Computed values

At the DFT (r2SCAN) level, SnBiAgNaO6 in C2 shows a shear modulus of 33.5 GPa and a Young's modulus (Y) of 85.6 GPa.

At the DFT (r2SCAN) level, Ti2Ba2O5 in P4/mmm shows a shear modulus of 84 GPa and a Young's modulus (Y) of 208 GPa.

According to DFT (r2SCAN), Pd4Ni3Mg in P4/mmm has a shear modulus of 54 GPa and a Young's modulus (Y) of 146 GPa.

At the DFT (r2SCAN) level, Y2LaH6 in P4/mmm shows a shear modulus of 50 GPa and a Young's modulus (Y) of 124 GPa.

According to DFT (r2SCAN), MnFeCo in I4mm has a shear modulus of 100 GPa and a Young's modulus (Y) of 243 GPa.

According to DFT (r2SCAN), Ga2Pt in P4/n has a shear modulus of 34 GPa and a Young's modulus (Y) of 94 GPa.

At the DFT (r2SCAN) level, Ti2K4NH2OF15 in P1 shows a shear modulus of 8 GPa and a Young's modulus (Y) of 21 GPa.

At the r²SCAN+rVV10 level, Bi2TlAsTe2 in P-3m1 shows a shear modulus of 28 GPa and a Young's modulus (Y) of 69 GPa.

At the DFT (r2SCAN) level, Ta4O5 in P42/nmc shows a shear modulus of 139 GPa and a Young's modulus (Y) of 356 GPa.

At the r²SCAN+U level, monoclinic lanthanum nickel manganese oxide shows a shear modulus of 82 GPa and a Young's modulus (Y) of 211 GPa.

According to r²SCAN+D4, Ge2Sb4Se3 in R-3m has a shear modulus of 20 GPa and a Young's modulus (Y) of 51 GPa.

At the DFT (r2SCAN) level, α-antimony(III,V) oxide shows a shear modulus of 73 GPa and a Young's modulus (Y) of 178 GPa.

According to DFT (r2SCAN), BaMnIn3 in Pm-3m has a shear modulus of 27 GPa and a Young's modulus (Y) of 66 GPa.

At the DFT (r2SCAN) level, Ga2SrGe2O8 in P21/c shows a shear modulus of 29 GPa and a Young's modulus (Y) of 77 GPa.

According to DFT (r2SCAN), BaNi2Ge in Pmmn has a shear modulus of 25 GPa and a Young's modulus (Y) of 66 GPa.

According to DFT (r2SCAN), Nb3GaGe in Pmc21 has a shear modulus of 105 GPa and a Young's modulus (Y) of 265 GPa.

According to r²SCAN+U+rVV10, Cu3FeRh4O9 in P-6m2 has a shear modulus of 48 GPa and a Young's modulus (Y) of 134 GPa.

According to r²SCAN+rVV10, InGe2As in I-42d has a shear modulus of 34 GPa and a Young's modulus (Y) of 86 GPa.

At the DFT (r2SCAN) level, norbergite-type Al3BO6 shows a shear modulus of 149 GPa and a Young's modulus (Y) of 368 GPa.

At the r²SCAN+rVV10 level, Ba2As in I4/mmm shows a shear modulus of 18 GPa and a Young's modulus (Y) of 45 GPa.

According to DFT (r2SCAN), Os2Si in Pnma has a shear modulus of 183 GPa and a Young's modulus (Y) of 464 GPa.

According to r²SCAN+U, NiTeO4 in I41md has a shear modulus of 77 GPa and a Young's modulus (Y) of 202 GPa.

According to DFT (r2SCAN), Y2Mg2RhIr4Zn3 in Pm has a shear modulus of 58 GPa and a Young's modulus (Y) of 154 GPa.

According to DFT (r2SCAN), beryllium silicon nitride in P3m1 has a shear modulus of 102 GPa and a Young's modulus (Y) of 272 GPa.

According to DFT (r2SCAN), Mn4WTa3 in Im-3m has a shear modulus of 133 GPa and a Young's modulus (Y) of 342 GPa.

According to DFT (r2SCAN), cadmium(II) fluoride in P42/mnm has a shear modulus of 17 GPa and a Young's modulus (Y) of 47.1 GPa. In the lab, CdF2 (fluorite, Fm-3m) shows a shear modulus of 32.62 GPa (295 K, Hill average of single-crystal constants, ultrasonic pulse).

At the DFT (r2SCAN) level, Cr4NbC3 in R-3m shows a shear modulus of 59 GPa and a Young's modulus (Y) of 154 GPa.

According to DFT (r2SCAN), Sn3Ru2Co4Hf3 in I4/mmm has a shear modulus of 97 GPa and a Young's modulus (Y) of 246 GPa.

According to r²SCAN+rVV10, Ba4Ag2PbBi2Te4Se2 in R-3m has a shear modulus of 13 GPa and a Young's modulus (Y) of 36 GPa.

According to DFT (r2SCAN), AlMn3 in I4/mmm has a shear modulus of 71 GPa and a Young's modulus (Y) of 173 GPa.

According to DFT (r2SCAN), ReWC in P63mc has a shear modulus of 173 GPa and a Young's modulus (Y) of 452 GPa.

At the r²SCAN+rVV10 level, V2P4S13 in P-1 shows a shear modulus of 10 GPa and a Young's modulus (Y) of 25 GPa.